r2SCAN gives MgZrPd2Bi2 [I-42d, #122] a mean Bader basin volume (Mg) of 6.9 Å³, a mean Bader basin volume (Zr) of 16.1 Å³, a mean Bader basin volume (Pd) of 24.8 Å³ and a mean Bader basin volume (Bi) of 31.6 Å³.
r2SCAN gives ZrTi2GaC [P4/mmm, #123] a states at the Fermi level per eV per atom of its element (Zr 4d) of 0.51, a states at the Fermi level per eV per atom of its element (Ti 3d) of 0.76, a states at the Fermi level per eV per atom of its element (Ga 4s) of 0.004, a states at the Fermi level per eV per atom of its element (Ga 4p) of 0.038 and a states at the Fermi level per eV per atom of its element (C 2p) of 0.039.